First-principles data

| formula | symmetry | functional | remark | bulk over shear modulus | longitudinal sound speed [km/s] | transverse sound speed [km/s] | mean sound speed [km/s] | Debye temperature [K] | minimum lattice thermal conductivity [W/(m K)] |
|---|---|---|---|---|---|---|---|---|---|
| C$_{10}$H$_{10}$CoN$_{4}$O$_{4}$ | P2$_{1}$/c | r2SCAN+rVV10 | - | 2.41 | 5.13 | 2.65 | 2.97 | 434 | 1.4 |
| LaSc$_{2}$MgPd$_{4}$ intermetallic | R-3m | r2SCAN | metallic, and in good metals electrons carry most of the heat | 3.02 | 4.03 | 1.93 | 2.17 | 239 | 0.60 |
| LaAl$_{3}$(BO$_{3}$)$_{4}$ | R32 | r2SCAN | - | 2.29 | 8.74 | 4.60 | 5.14 | 727 | 2.3 |
| Ta$_{4}$V$_{9}$ intermetallic | R-3m | r2SCAN | metallic, and in good metals electrons carry most of the heat | 3.89 | 5.10 | 2.23 | 2.52 | 305 | 0.88 |